When Cu1 Pd1 V6 (space group No. 200) is calculated with SevenNet-0 (machine-learned potential), the lowest q = 0 optical phonon frequency ν_opt (minus sign if imaginary) is 107.0 cm-1. We ran r²SCAN on Mg1 O6 Sr5 (space group No. 12) (+2% biaxial strain parallel to (100)) and found that its lowest q = 0 optical phonon frequency ν_opt (minus sign if imaginary) is -121.3 cm-1, its mean high-frequency relative permittivity is 3.530 and its orientationally averaged refractive index in the long-wavelength limit is 1.879. We ran MACE-MPA-0 (machine-learned potential) on Mg2BN2Br (space group C2/c) and found that its lowest q = 0 optical phonon frequency ν_opt (minus sign if imaginary) is 67.62 cm-1. When Ga1 Ni1 Rh1 Sc1 (space group No. 216) is calculated with HSE06, the lowest q = 0 optical phonon frequency ν_opt (minus sign if imaginary) is 141.3 cm-1. When Hg2Zn3Se2Te3 (space group R3m) is calculated with PBEsol, the lowest q = 0 optical phonon frequency ν_opt (minus sign if imaginary) is 16.68 cm-1, the mean κ_lat (T = 300 K) is 1.055 W/m·K, the lattice thermal conductivity κ⊥ (normal to c) at 300 K is 1.372 W/m·K and the isotopically pure lattice thermal conductivity κ_pure at 300 K, averaged over x, y and z is 1.069 W/m·K. We ran r2SCAN+D3(BJ) on Br2 H1 La1 (space group No. 160) (using the LaHCl₂ cell parameters) and found that its lowest q = 0 optical phonon frequency ν_opt (minus sign if imaginary) is 113.8 cm-1. When Mg5SSe4 (space group I4/mmm) is calculated with r²SCAN, the lowest q = 0 optical phonon frequency ν_opt (minus sign if imaginary) is 69.76 cm-1, the mean high-frequency relative permittivity is 5.577, the orientationally averaged refractive index in the long-wavelength limit is 2.362 and the signed birefringence (nε − nω) is -0.004. When Mg3 Rh4 V1 (space group No. 166) is calculated with PET-MAD-S 1.6 (machine-learned potential), the lowest q = 0 optical phonon frequency ν_opt (minus sign if imaginary) is 121.7 cm-1. We ran HSE06 on Sn1 Ti3 (space group No. 221) (-0.8% biaxial strain parallel to (001)) and found that its lowest q = 0 optical phonon frequency ν_opt (minus sign if imaginary) is 112.8 cm-1. We ran r²SCAN on La1 Lu1 O8 V2 (space group No. 119) (+0.5% biaxial strain parallel to (001)) and found that its lowest q = 0 optical phonon frequency ν_opt (minus sign if imaginary) is 84.74 cm-1, its mean high-frequency relative permittivity is 4.015, its orientationally averaged refractive index in the long-wavelength limit is 2.004 and its signed birefringence (nε − nω) is 0.194. When B1 Br2 Mg1 O3 Rb1 Zn1 (space group No. 146) is calculated with PBE0, the lowest q = 0 optical phonon frequency ν_opt (minus sign if imaginary) is 35.23 cm-1. We ran PBEsol on Br6 Ca1 Cs1 La1 (space group No. 149) and found that its lowest q = 0 optical phonon frequency ν_opt (minus sign if imaginary) is 18.53 cm-1, its mean high-frequency relative permittivity is 2.841, its orientationally averaged refractive index in the long-wavelength limit is 1.686 and its signed birefringence (nε − nω) is -0.079. When Ga1 Ir2 Mg1 (space group No. 225) is calculated with PBEsol, the lowest q = 0 optical phonon frequency ν_opt (minus sign if imaginary) is 139.9 cm-1. We ran PET-OMat-S+D3(BJ) (machine-learned potential) on RbCdP (space group P4/nmm) and found that its lowest q = 0 optical phonon frequency ν_opt (minus sign if imaginary) is 73.06 cm-1, its mean κ_lat (T = 300 K) is 2.760 W/m·K, its lattice thermal conductivity κ⊥ (normal to c) at 300 K is 3.420 W/m·K, its lattice thermal conductivity parallel to c (300 K) is 1.441 W/m·K and its isotopically pure lattice thermal conductivity κ_pure at 300 K, averaged over x, y and z is 2.803 W/m·K. We ran r²SCAN on Ge1 Mg2 O4 Zn1 (space group No. 25) (using the Mg₂SnZnO₄ cell parameters) and found that its lowest q = 0 optical phonon frequency ν_opt (minus sign if imaginary) is -283.7 cm-1, its mean high-frequency relative permittivity is 4.956 and its orientationally averaged refractive index in the long-wavelength limit is 2.226. When Ga2 Ge1 Mg1 N4 (space group No. 121) ([001] axis strained uniaxially by -1.5%) is calculated with PBEsol, the lowest q = 0 optical phonon frequency ν_opt (minus sign if imaginary) is 202.3 cm-1.